In the lab, Fe (Im-3m) shows a = 2.866 Å (bcc, polycrystal, 298 K, high-purity vacuum-melted iron) and a density of 7.87 g/cm³ (α, bcc, 298 K). At the PBEsol level, alpha-Fe shows a lattice parameter along the a axis of 2.787 Å, a D$_{calc}$ of 8.568 g/cc, an average nearest-neighbor distance of 2.414 Å, a shortest bond length from Fe to its first coordination sphere of 2.414 Å and a first-shell Fe bond distance (max.) of 2.414 Å. According to PBEsol, AgCuPdGe (F-43m) has a bulk modulus of 141 GPa. At the MACE-MPA-0 (machine-learned potential) level, Ba$_{2}$PtCdC$_{6}$ (Fm-3m, #225) shows a modulus of rigidity (Hill average) of 14.83 GPa, a Hill-averaged Young's modulus of 41.27 GPa, a single-crystal elastic constant C11 of 84.37 GPa, a single-crystal elastic constant C12 of 52.69 GPa and a single-crystal elastic constant C44 of 14.20 GPa. Measurements on Al (Fm-3m) find a = 4.05 Å (fcc, 298 K, X-ray diffraction) and a density of 2.7 g/cm³ (fcc). At the LDA level, Al (Fm-3m) shows a lattice parameter along the a axis of 3.986 Å, a D$_{calc}$ of 2.830 g/cc and an average nearest-neighbor distance of 2.819 Å.